Calculated properties

formula, symmetry, method, computed part of the energy gap Eg taken up by surface states [eV], computed band gap narrowing due to occupied surface states [eV], computed in-gap extent of unoccupied surface states below the bulk CBM [eV]
RbPbSnTe2Cl, Pmn21, a search for surface states (r²SCAN), 0.00, 0.00, 0.00